DFT results

Within r²SCAN, a neutral Al-on-Ta antisite (next to 3 Al, 3 Fe, 9 Mn and 1 Ta) in Ta3Mn7FeAl (P3m1) (36-atom cell) (remark: doubtful) is found to have a net spin moment of the cell of 33.96 μB.

A neutral selenium-site vacancy (4-fold site) in a sheet of YHSe$_{2}$ (32-atom supercell) was studied in r²SCAN+D3(BJ)-ATM, where its net spin moment of the cell equals 0.000 μB and its largest spin moment on one atom equals 0.090 μB.

Within HSE, a neutral Rb vacancy in Rb2OsF6 (P-3m1) (27-atom cell) is found to have a net spin moment of the cell of 7 μB, a density of states within about 0.4 eV of the Fermi level of 0.158 states/eV per atom and a spin polarisation near the Fermi level of -100 %.

Within GGA-PBEsol, tellurium-site phosphorus (site 1 of 2) in BaIn$_{2}$Te$_{4}$ (#66) (1 in every 16 substituted) (remark: doubtful) is found to have a net spin moment of the cell of 0.256 μB and a largest spin moment on one atom of 0.091 μB.

Within GGA-PBEsol, aluminum-site niobium in RuAl$_{2}$ (#139) (1 in every 18 substituted) (remark: doubtful) is found to have a net spin moment of the cell of 0.448 μB and a largest spin moment on one atom of 0.104 μB.

Within TPSS, oxygen-site bromine in lithium niobate-type MgTiO$_{3}$ (1 in every 24 substituted) is found to have a net spin moment of the cell of 1 μB and a largest spin moment on one atom of 0.668 μB.

A neutral Be vacancy (site 1 of 3) in Be3CdZn3S7 (R3m) (42-atom cell) was studied in r²SCAN (remark: doubtful: the moment doesn't fit the electron count, so bands are partly filled on this k-mesh), where its net spin moment of the cell equals 1.75 μB and its largest spin moment on one atom equals 0.253 μB.

Within r²SCAN, Si substituting for Al in NaMg2AlS4 (I-42m) (1 in 8) is found to have a net spin moment of the cell of 1 μB and a largest spin moment on one atom of 0.258 μB.